First-principles data

crystal & symmetry & case & theory & remark & result \\
\hline
Zr4CoGa & P4/mcc & neutral Co vacancy, 24-atom cell, from the pure elements & BEEF-vdW & doubtful: it includes the strain energy of another functional's geometry & formation enthalpy 1.91 eV \\
Cu$_2$Sr$_3$BaSi$_4$O$_{14}$ & Cm & - & MACE-MPA-0 (machine-learned potential) & - & transverse wave speed c$_T$ in a polycrystalline solid 3.016 km/s; Debye temperature from elastic constants 409.5 K \\
InB$_4$N$_4$P & R3m & - & MACE-MPA-0 (machine-learned potential) & doubtful: it relaxed to a cell whose proportions differ from the given one's by over 8% & G$_{VRH}$ 82.40 GPa; Young's modulus (Voigt–Reuss–Hill average) 215.8 GPa; C$_{11}$ 302.0 GPa; C$_{12}$ 117.9 GPa; C$_{13}$ 134.7 GPa; C$_{33}$ 321.9 GPa \\
YGe$_2$TaO$_8$ & I$\bar{4}$ & neutral O vacancy defect (Vac$_{O}$) (site 1 of 2), 24-atom supercell, referenced to the pure elements & vdW-DF-cx & doubtful: it includes the strain energy of another functional's geometry & formation enthalpy 3.51 eV \\
Ni3CuAl3 & R3m & (11-20) surface, 6.7 Å film & HSE & - & calculated bandgap 0.00 eV \\
BiVO4 & Pbcn & (010) surface, 11.9 Å film & GGA-PBEsol & - & E$_{vac}$ − E$_{CBM}$ 4.91 eV \\
(11$\bar{2}$0) NiCoFeMn surface & P3m1 & 7.3 Å thick & GGA-PBEsol & doubtful: the cells may differ in a second way, such as a distortion that only some of them made, so their differences needn't come from the stated change & density of states within about 0.2 eV of the Fermi energy 1.312 states/eV per atom; DOS spin polarization near E$_F$ -21.87 %; largest local spin magnetic moment μ$_{spin}$ 3.358 Bohr magnetons \\
Cu$_3$AsS$_4$ & Pmn2$_1$ & Sb substituting for S (Sb$_{S}$) (site 2 of 3), sublattice concentration 1/16 & PET-OMAD-S (machine-learned potential) & - & substitution energy 1.38 eV \\
Ga$_3$NPAs & P3m1 & - & r2SCAN+D3(BJ) & - & calculated HOMO-LUMO energy gap ΔE$_{HL}$ 0.000 eV \\
ZnLiCl$_3$ & - & neutral Cl vacancy defect (Vac$_{Cl}$) (2-fold site) in a sheet, 40-atom simulation cell & LDA & - & E$_{vac}$ − E$_{CBM}$ 5.54 eV \\
Sn$_4$Ag$_{11}$Ni & Pmm2 & - & r²SCAN & - & lattice parameter along the a axis 4.752 Å; cell parameter along the b axis 5.885 Å; c-axis length 10.46 Å \\
CdBa & - & (110) slab, ~9 Å thick, outermost Ba replaced by Y & optPBE-vdW & - & density of states within about 0.2 eV of the Fermi energy 1.172 states/eV per atom \\